First-principles data

Crystal	Symmetry	Case	Method	Remark	Result
inverse perovskite Ba3OPb	No. 221	-	r2SCAN meta-GGA	-	longitudinal sound speed in the polycrystalline material 3.433 km s⁻¹; vt (polycrystal) 2.065 km s⁻¹; Debye temperature from elastic constants 211.9 K
Al4AsGa4N7	No. 8	point defect Si_Al (site 1 of 4), 1/8 substitution	HSE06 hybrid DFT	-	DOS near EF (about ±0.4 eV) 0.071 states/eV per atom
AuCuInIrSc4	No. 10	-	r2SCAN+SOC	doubtful: it includes the strain energy of another functional's geometry	formation energy per atom -0.73 eV/atom
VPd5	Cmmm	(010) surface, 17.1 Å film	r2SCAN meta-GGA	-	workfunction 4.75 eV